In-doped Σ7 (321)[-111] symmetric tilt grain boundary in bcc Mo, Mo substitutional site, 2.3 Å off the boundary plane, 1 solute/0.93 nm² by DFT (r2SCAN) (remark: this method missed its lab check) -> segregation energy from a substitutional site in bulk Mo (negative if bound) -0.46 eV
Ta at the Mo(110)/bilayer graphene coincidence interface, 1 solute atom/1.12 nm², supercell matching 16:22 surface cells, rotation θ = 6.2°, ε(graphene) = -0.1%, -2.6% by RPBE+D4 (remark: not checked against measurements; an idealized interface, with no sites tried inside the graphene; its dispersion energy is unsure; its electronic state is unsure) -> segregation energy from a substitutional site in bulk Mo (negative if bound) (most stable site) -0.06 eV
interfacial Mn at coincident Mo(110)/Ru(0001), solute on the most open Mo site, 1.05 nm² per solute atom, 15:16 surface-cell match, 24.7° rotation, Ru strain 3% and 0.9% by DFT (r2SCAN) (remark: not checked against measurements; an idealized interface, with no sites tried inside the Ru) -> segregation energy from a substitutional site in bulk Mo (negative if bound) -0.22 eV
Mg at the Mo(110)/N-terminated wurtzite AlN(000-1) coincidence interface, one impurity atom per 0.84 nm², near-coincidence match of 6:5 surface cells, in-plane rotation 19.5°, misfit accommodated by straining AlN 1.4% and -0.6% by DFT (PBEsol) (remark: not checked against measurements; an idealized interface, with no sites tried inside the AlN) -> segregation energy from a substitutional site in bulk Mo (negative if bound) (most stable site) -1.05 eV
In segregant at the O-terminated Mo(110)/SiO2(0001) coincidence interface (SiO2 as α-quartz), one impurity atom per 1.19 nm², near-coincidence match of 17:6 surface cells, in-plane rotation 4.7°, misfit accommodated by straining SiO2 -0.9% and -4.3% by RPBE (remark: not checked against measurements; an idealized interface, with no sites tried inside the SiO2; the partner has distorted) -> segregation energy from a substitutional site in bulk Mo (negative if bound) (most stable site) -0.69 eV
Sb at the coincidence-site interface joining Mo(110) to TiN(001), solute on an Mo site 3.2 Å from the interface, one per 0.84 nm², 12:10 cell match, 26.2° rotation, TiN strain -1.9% and -4.1% by DFT (r2SCAN) (remark: not checked against measurements; an idealized interface, with no sites tried inside the TiN) -> segregation energy from a substitutional site in bulk Mo (negative if bound) -0.80 eV
Ru at the Mo(110)/TaN(0001) coincidence interface with N-terminated WC-type TaN, one impurity atom per 1.05 nm², near-coincidence match of 15:14 surface cells, in-plane rotation 0.4°, misfit accommodated by straining TaN 1.4% and -0.7% by RPBE (remark: not checked against measurements; an idealized interface, with no sites tried inside the TaN) -> segregation energy from a substitutional site in bulk Mo (negative if bound) (most stable site) -0.61 eV